First-principles data

CaAu₂ (space group Imma, No. 74), neutral interstitial H, 24 atoms/cell / r2SCAN / maximum host-atom displacement 0.203 angstrom
Ta₇Mo (space group R-3m, No. 166), neutral Ta monovacancy (next to 14 Ta), 32 atoms/cell / r2SCAN / maximum host-atom displacement 0.159 angstrom
AcScO3 (space group Imma), neutral O vacancy (4-fold site), 30-atom cell / HSE06 / maximum host-atom displacement 0.076 angstrom
Y₂ScGa₉ (space group P4/mmm, No. 123), neutral interstitial Y, 24 atoms/cell / r2SCAN / maximum host-atom displacement 2.349 angstrom
Ti₂Ni₉Sb (space group P4/mmm, No. 123), neutral interstitial B, 48 atoms/cell / r2SCAN / maximum host-atom displacement 0.173 angstrom
V2Pd2C (space group R-3m), neutral B interstitial, 35-atom cell / r2SCAN / maximum host-atom displacement 0.234 angstrom
Zr₂WMoS₈ (space group Pmm2, No. 25), neutral interstitial F, 24 atoms/cell / r²SCAN+D3(BJ) (remark: doubtful: the cell, or its vacuum, may be too small for this result) / maximum host-atom displacement 0.751 angstrom
CaMg₃Bi₃ (space group R-3, No. 148), neutral interstitial O, 28 atoms/cell / PBEsol / maximum host-atom displacement 2.494 angstrom
Mg₁₄InBi (space group P-6m2, No. 187), neutral interstitial In, 48 atoms/cell / r2SCAN / maximum host-atom displacement 1.232 angstrom
Ti3NbCo8 (space group Cm), neutral Co vacancy (site 1 of 4), 36-atom cell / r2SCAN / maximum host-atom displacement 0.224 angstrom
Ge₁₁Si (space group P-4m2, No. 115), neutral interstitial Ge, 24 atoms/cell / r2SCAN / maximum host-atom displacement 1.441 angstrom
Mg5Y (space group R32), neutral C interstitial, 24-atom cell / r2SCAN / maximum host-atom displacement 0.146 angstrom
LaIrAl (space group Pnma, No. 62), neutral Ir monovacancy, 24 atoms/cell / r2SCAN / maximum host-atom displacement 0.210 angstrom
Ti2VB2 (space group P4/mbm), neutral He interstitial, 30-atom cell / r2SCAN / maximum host-atom displacement 0.127 angstrom
PdAu₁₂Ag₃ (space group P4/mmm, No. 123), neutral interstitial H, 32 atoms/cell / r2SCAN / maximum host-atom displacement 0.070 angstrom
NaInSb (space group P1, No. 1), neutral interstitial Na, 36 atoms/cell / r2SCAN / maximum host-atom displacement 2.106 angstrom
K₂PdNiH₆ (space group P-3m1, No. 164), neutral interstitial K, 30 atoms/cell / r2SCAN / maximum host-atom displacement 1.439 angstrom
Ta4FeCo (space group I422), neutral H interstitial, 24-atom cell / r2SCAN / maximum host-atom displacement 0.069 angstrom
Hf3ZrO8 (space group Amm2), neutral O vacancy (site 1 of 6), 24-atom cell / HSE06 / maximum host-atom displacement 0.073 angstrom
Hf₉TiIn₂ (space group P4/mmm, No. 123), neutral interstitial In, 24 atoms/cell / r2SCAN / maximum host-atom displacement 2.562 angstrom
Ba₃Ta₂O₇ (space group I4/mmm, No. 139), neutral interstitial C, 24 atoms/cell / r2SCAN / maximum host-atom displacement 1.558 angstrom
tribarium silicate (Ba₃SiO₅) (space group P-43m, No. 215), neutral interstitial He, 36 atoms/cell / r2SCAN (remark: doubtful: the cells may differ in a second way, such as a distortion that only some of them made, so their differences needn't come from the stated change) / maximum host-atom displacement 1.557 angstrom
calcium thiosilicate (Ca₂SiS₄) (space group Ama2, No. 40), neutral interstitial O, 28 atoms/cell / HSE06 / maximum host-atom displacement 2.071 angstrom
CdZnSe₂ (space group I-42d, No. 122), neutral interstitial Se, 32 atoms/cell / HSE06 / maximum host-atom displacement 1.127 angstrom